Stillinger-Weber (force field) gives HgZnS2 (P3m1) (-1.2% biaxial strain in the (0001) plane) (remark: without LO-TO splitting) an ω$_{max}$(Γ) of 453 cm^-1. CHGNet 0.3.0+D3(BJ) (machine-learned potential) gives antiperovskite Ca$_3$SnO (Pm$\bar{3}$m, No. 221) (+0.75% strain applied along the [001] axis) (remark: without LO-TO splitting) an ω$_{max}$(Γ) of 184 cm^-1.